| formula | space group | system | method | theoretical minimum direct energy gap [eV] |
|---|---|---|---|---|
| SrCO$_3$ | R3m | -1.5% biaxial strain in the (11-20) plane | mBJ | 7.160 |
| Ga$_3$P$_2$As | Pmn2$_1$ | - | HSE06 | 2.063 |
| CaZn3SeTe3 | R3m | - | HSE06 | 2.239 |
| RbAgCdTe$_2$ | I-4m2 | - | LDA | 0.687 |
| BaSrSn$_2$S$_6$ | Amm2 | - | PBE0 | 1.592 |
| TiNBr | R-3m | -1% uniaxial strain along [11-20] | DD-RSH-CAM | 2.781 |
| Ga$_3$AlAs$_2$P$_2$ | Cmm2 | - | HSE06 | 1.939 |
| Be$_2$Zn$_2$Se$_3$Te | R3m | - | rSCAN | 1.465 |
| AuInTe$_2$ | P1 | +1.6% biaxial strain in the (001) plane, other dimensions held | r2SCAN | 1.164 |
| KSeO$_2$F | P2$_1$/m | -0.8% uniaxial strain along [100] | GW (G0W0 from r²SCAN) | 7.129 |
| Ga$_4$N$_3$P | P-43m | on the lattice of Al4N3P | HSE06 | 0.780 |
| half-Heusler LiZnP | - | - | TASK | 3.018 |